Calculated properties

Task: estimate the r2SCAN result for BaAc₄NiS₄ in Pmmn.
Answer: density 7.11 g/cm³, energy above competing phases 34 meV/atom, cohesive energy 5.14 eV/atom and states at Fermi level 0.51 per eV per atom